Computed values

formula  symmetry  system  functional  result
HfV₃S₃Se₅  P3m1, no. 156  -  rVV10  lowest zone-center optical phonon frequency (negative if imaginary) 17.88 cm⁻¹
Cs₂LiAlF₆  P3̄m1, no. 164  on the lattice of Cs2LiRhF6  DFT-PBEsol  lowest zone-center optical phonon frequency (negative if imaginary) 33.76 cm⁻¹; orientationally averaged electronic relative permittivity ε_r,∞ 2.179; mean long-wavelength refractive index 1.476; extraordinary minus ordinary refractive index -0.017